formula & symmetry & method & calculated energy gap [eV] \\
\hline
AlTe & No. 166 & HSE06+D3(BJ) & 1.58 \\